{"formula": "(112̄0) ScZnInO₄ surface", "sg": "R3m", "case": "film 6.8 angstroms in thickness", "xc": "PBEsol", "mean distance to the nearest neighbour [Å]": 1.971, "distance between the film's outermost nuclei [Å]": 5.257, "shortest distance between two atoms [Å]": 1.880}
{"formula": "(100) PtCuAl₂ surface", "sg": "P2₁", "case": "film 9.5 angstroms in thickness", "xc": "PBEsol", "mean distance to the nearest neighbour [Å]": 2.461, "distance between the film's outermost nuclei [Å]": 8.369, "shortest distance between two atoms [Å]": 2.399}
{"formula": "(112̄0) V₂STe₂ surface", "sg": "P6̄m2", "case": "film 3.8 angstroms in thickness", "xc": "PBEsol", "mean distance to the nearest neighbour [Å]": 2.475, "distance between the film's outermost nuclei [Å]": 2.678, "shortest distance between two atoms [Å]": 2.185}
{"formula": "(001) body-centered tetragonal In surface", "case": "film 9.1 angstroms in thickness", "xc": "r2SCAN", "mean distance to the nearest neighbour [Å]": 3.330, "distance between the film's outermost nuclei [Å]": 6.909}
{"formula": "HfSnS4", "sg": "P21", "case": "(100) surface, 18.6 Å film", "xc": "PBEsol", "mean distance to the nearest neighbour [Å]": 2.462, "distance between the film's outermost nuclei [Å]": 18.17, "shortest distance between two atoms [Å]": 2.403}
{"formula": "InN", "case": "(101̄0) surface slab, about 12 Å thick, with gallium in place of the outermost indium", "xc": "PBEsol", "mean distance to the nearest neighbour [Å]": 2.036, "height between the outermost atoms [Å]": 9.734, "distance from a replaced site to the nearest atom of the rest of the film [Å]": 1.820}
{"formula": "LaCu2Si2", "sg": "I4/mmm", "case": "(100) surface, 4.1 Å film", "xc": "PBEsol", "mean distance to the nearest neighbour [Å]": 2.473, "distance between the film's outermost nuclei [Å]": 2.116, "shortest distance between two atoms [Å]": 2.343}
{"formula": "(112̄0) PdAu surface", "sg": "R3̄m", "case": "film 5.7 angstroms in thickness", "xc": "PBE", "mean distance to the nearest neighbour [Å]": 2.776, "distance between the film's outermost nuclei [Å]": 4.190, "shortest distance between two atoms [Å]": 2.761}
{"formula": "cinnabar HgTe", "sg": "P3121", "case": "(10-10) surface, 10.9 Å film", "xc": "PBE", "mean distance to the nearest neighbour [Å]": 2.758, "distance between the film's outermost nuclei [Å]": 10.43, "shortest distance between two atoms [Å]": 2.720}
{"formula": "cementite (Fe₃C)", "case": "(100) facet, film 12.5 angstroms in thickness", "xc": "PBE", "mean distance to the nearest neighbour [Å]": 1.966, "distance between the film's outermost nuclei [Å]": 11.75, "shortest distance between two atoms [Å]": 1.838}
{"formula": "(112̄0) HgZnSeTe surface", "sg": "R3m", "case": "film 8.6 angstroms in thickness", "xc": "PBEsol", "mean distance to the nearest neighbour [Å]": 2.501, "distance between the film's outermost nuclei [Å]": 6.952, "shortest distance between two atoms [Å]": 2.379}
{"formula": "(100) HfO₂ surface", "sg": "P4₂/nmc", "case": "film 8.8 angstroms in thickness", "xc": "LDA", "mean distance to the nearest neighbour [Å]": 2.036, "distance between the film's outermost nuclei [Å]": 7.190, "shortest distance between two atoms [Å]": 1.990}